First-principles data

formula	system	method	remark	result
amorphous In-Zn-O with In:Zn = 1:3	O atom (bonded to 3 In and 1 Zn at 2.09 to 2.21 Å), pristine, quenched model 7	HSE06 on r2SCAN geometries	such values missed their lab check; a learned potential made the glass	electric quadrupole coupling constant C_Q of the O-17 nucleus 2.98 MHz
amorphous In-Ga-Zn oxide (In:Ga:Zn = 3:2:1)	O atom (bonded to 3 In and 1 Ga; 3.99 Å from the defect) at interstitial H (charge +1; as a hydroxyl; nearest metals Ga at 2.3 Å, Zn at 2.5 Å, Ga at 2.7 Å, In at 2.7 Å and Ga at 3.0 Å)	HSE06 on r2SCAN geometries	such values missed their lab check; a learned potential made the glass	electric quadrupole coupling constant C_Q of the O-17 nucleus 3.02 MHz
amorphous Ga-Zn-O with Ga:Zn = 1:2	O atom (bonded to 1 Ga and 3 Zn; 3.22 Å from the defect) at an O vacancy (charge 0; the missing O was bonded to 1 Ga and 3 Zn; nearest metals Zn at 1.5 Å, Ga at 1.7 Å, Zn at 2.2 Å, Zn at 2.2 Å and Zn at 3.3 Å)	r²SCAN	such values missed their lab check; a learned potential made the glass; the sign means little, as η is near 1	electric quadrupole coupling constant C_Q of the O-17 nucleus 3.82 MHz; quadrupole asymmetry parameter η 0.90
amorphous In-Ga-O with In:Ga = 1:1	O atom (bonded to 2 In and 1 Ga; 3.02 Å from the defect) at an O vacancy (charge +2; the missing O was bonded to 3 In and 1 Ga; nearest metals In at 2.3 Å, Ga at 2.4 Å, In at 2.6 Å, In at 2.8 Å and In at 3.8 Å)	r²SCAN	such values missed their lab check; a learned potential made the glass	electric quadrupole coupling constant C_Q of the O-17 nucleus 4.99 MHz; quadrupole asymmetry parameter η 0.50
amorphous In-Ga-O with In:Ga = 3:1	O atom (bonded to 4 In at 2.14 to 2.45 Å), pristine, quenched model 7	r²SCAN	such values missed their lab check; a learned potential made the glass	electric quadrupole coupling constant C_Q of the O-17 nucleus -3.94 MHz; quadrupole asymmetry parameter η 0.80
amorphous In-Ga-O with In:Ga = 1:5	O atom (bonded to 1 In and 2 Ga; 4.00 Å from the defect) at an O vacancy (charge 0; the missing O was bonded to 3 Ga; nearest metals Ga at 1.4 Å, Ga at 1.7 Å, Ga at 2.1 Å, Ga at 3.1 Å and Ga at 3.6 Å)	LAK on r2SCAN geometries	such values missed their lab check; a learned potential made the glass	electric quadrupole coupling constant C_Q of the O-17 nucleus 4.49 MHz
a-In–Ga–Zn–O with cation ratio In:Ga:Zn = 2:1:1	O atom (bonded to 3 In; 2.98 Å from the defect) at an O vacancy with one H 2.6 Å away (charge -1; as H on metal; the missing O was bonded to 3 In; the metals nearest to the vacant site are In at 1.7 Å, In at 1.8 Å, In at 2.3 Å, In at 3.1 Å and Ga at 3.4 Å)	HSE06 on r2SCAN geometries	such values missed their lab check; a learned potential made the glass; it may ionize in a larger cell; metals trap two of the electrons, and in HSE06 such forms are almost never as stable as charge +1	electric quadrupole coupling constant C_Q of the O-17 nucleus 4.75 MHz
amorphous In-Ga oxide (In:Ga = 1:2)	O atom (bonded to 1 In and 2 Ga; 2.77 Å from the defect) at interstitial H (charge -1; as H on metal; nearest metals Ga at 1.6 Å, In at 1.9 Å, Ga at 2.9 Å, Ga at 3.3 Å and In at 3.6 Å)	HSE06 on r2SCAN geometries	such values missed their lab check; a learned potential made the glass; usually not the lowest form at this charge	electric quadrupole coupling constant C_Q of the O-17 nucleus 5.20 MHz
amorphous Ga-Zn-O with Ga:Zn = 1:1	O atom (bonded to 2 Ga and 2 Zn; 3.38 Å from the defect) at an O vacancy (charge 0; the missing O was bonded to 1 Ga and 2 Zn; nearest metals Ga at 1.5 Å, Zn at 1.8 Å, Zn at 2.1 Å, Ga at 2.8 Å and Ga at 3.3 Å)	LAK on r2SCAN geometries	such values missed their lab check; a learned potential made the glass	electric quadrupole coupling constant C_Q of the O-17 nucleus -3.99 MHz
amorphous In-Zn-O with In:Zn = 5:1	O atom (bonded to 4 In; to 3 In without the defect; 2.37 Å from the defect) at interstitial H (charge -1; as H on metal; nearest metals In at 1.9 Å, In at 1.9 Å, In at 2.3 Å, In at 3.0 Å and Zn at 3.6 Å)	r²SCAN	such values missed their lab check; a learned potential made the glass; usually not the lowest form at this charge	electric quadrupole coupling constant C_Q of the O-17 nucleus -1.77 MHz; quadrupole asymmetry parameter η 0.41
amorphous In-Zn-O with In:Zn = 1:2	O atom (neighbours Zn at 1.89 Å (which has 4 O), Zn at 1.92 Å (4 O), Zn at 2.04 Å (3 O), Zn at 2.10 Å (4 O); 2.46 Å from the defect) at an O vacancy holding one H (charge -1; as H on metal; the missing O was bonded to 4 Zn; nearest metals Zn at 1.6 Å, Zn at 1.6 Å, Zn at 1.8 Å, Zn at 2.1 Å and Zn at 3.3 Å)	r²SCAN	such values missed their lab check; a learned potential made the glass; it may ionize in a larger cell; metals trap two of the electrons, and in HSE06 such forms are almost never as stable as charge +1	electric quadrupole coupling constant C_Q of the O-17 nucleus -2.25 MHz; quadrupole asymmetry parameter η 0.43
a-In–Ga–Zn–O with cation ratio In:Ga:Zn = 1:2:1	O atom (bonded to 3 In and 1 Zn at 1.96 to 2.24 Å), pristine, quenched model 5	r²SCAN	such values missed their lab check; a learned potential made the glass	electric quadrupole coupling constant C_Q of the O-17 nucleus -2.06 MHz; quadrupole asymmetry parameter η 0.83
amorphous Ga-Zn-O with Ga:Zn = 5:1	O atom (bonded to 3 Ga; 3.26 Å from the defect) at interstitial H (charge +1; as a hydroxyl; nearest metals Ga at 2.4 Å, Zn at 2.5 Å, Ga at 3.0 Å, Ga at 3.1 Å and Ga at 3.2 Å)	LAK on r2SCAN geometries	such values missed their lab check; a learned potential made the glass	electric quadrupole coupling constant C_Q of the O-17 nucleus 4.84 MHz
a-In–Ga–Zn–O with cation ratio In:Ga:Zn = 2:1:3	O atom (bonded to 1 In, 1 Ga and 2 Zn; 2.85 Å from the defect) at an O vacancy holding two H (charge 0; as two H on metals; the missing O was bonded to 2 In and 2 Zn; nearest metals In at 2.2 Å, In at 2.2 Å, Zn at 2.4 Å, Zn at 3.1 Å and Zn at 3.1 Å)	r²SCAN	such values missed their lab check; a learned potential made the glass	electric quadrupole coupling constant C_Q of the O-17 nucleus -2.34 MHz; quadrupole asymmetry parameter η 0.86
amorphous In-Zn-O with In:Zn = 1:1	O atom (bonded to 4 In; 3.73 Å from the defect) at interstitial H (charge -1; as H on metal; nearest metals In at 1.9 Å, Zn at 2.0 Å, In at 2.2 Å, In at 3.0 Å and In at 3.4 Å)	r²SCAN	such values missed their lab check; a learned potential made the glass; usually not the lowest form at this charge; includes a lasting rearrangement of the glass	electric quadrupole coupling constant C_Q of the O-17 nucleus 2.92 MHz; quadrupole asymmetry parameter η 0.57
amorphous In-Zn-O with In:Zn = 1:5	O atom (bonded to 3 Zn; to 4 Zn without the defect; 3.45 Å from the defect) at an O vacancy holding two H (charge +2; as one H on metal and a hydroxyl; the missing O was bonded to 4 Zn; nearest metals Zn at 1.7 Å, Zn at 2.0 Å, Zn at 2.2 Å, Zn at 2.6 Å and In at 3.1 Å)	HSE06 on r2SCAN geometries	such values missed their lab check; a learned potential made the glass; includes a lasting rearrangement of the glass	electric quadrupole coupling constant C_Q of the O-17 nucleus 3.29 MHz